Calculated properties

Compound, Space group, Case, Functional, Remark, Result
InSb3Se6, P21/m, -, DFT-HSE06, -, theoretical minimum vertical gap between the valence and conduction bands 0.64 eV; theoretical band gap with SOC 0.60 eV
La3NdGa4O12, Pm, -, DFT-HSE06, without spin-orbit coupling, "smallest vertical energy difference, up to 5 eV, between the electron band and the next band near the conduction band edge in HSE06 0.78 eV"
Y2Ge5 (1 1 0) surface, Pmmn, -, DFT-r2SCAN, -, work function Φ 3.76 eV
Lu2Te4O11, C2/c, -, DFT-HSE06, -, ε(0) 22.3
ScTi2N2, Immm, -, r²SCAN+rVV10, -, B_0 185 GPa
Zr2SiAs3 (0 0 1) surface, P-4m2, -, DFT-r2SCAN, -, work function Φ 5.35 eV
Mg2HgCdSe4 (2 0 1) surface, P-4m2, -, r²SCAN+rVV10, -, γ_surf 0.55 J/m^2
MnNbCl6, P-31c, -, r²SCANh, -, "E_g (r2SCANh) 1.24 eV; ΔE_g (smallest vertical gap minus band gap, r²SCANh) 0.02 eV"
ZrIrGe, Pnma, -, DFT-r2SCAN, -, average volume per atom 16.8 Å3/atom
TmZn2, Imma, -, DFT-r2SCAN, 4f moments left out, magnetic moment per atom 0.00 μB/atom
NaSrBi2, P4/mmm, neutral Bi vacancy, r²SCAN+rVV10, -, vacancy-induced Δμ_tot 0.00 μ_B
Bi10Mo3O24, C2, Co interstitial, "the study of a defect (r²SCAN, against HSE06's band edges)", -, "defect formation energy at mid-gap under the most favorable growth conditions 1.08 eV; formation energy of the interstitial with the Fermi level at midgap, referenced to the pure element 0.81 eV"